First-principles data

We ran rVV10 on trigonal TiC (titanium monocarbide) (P3m1, trigonal) and found that its E_form is 0.23 eV atom⁻¹. In the lab, TiC (NaCl type, Fm-3m) shows a formation enthalpy of -0.95401 eV/atom (298 K).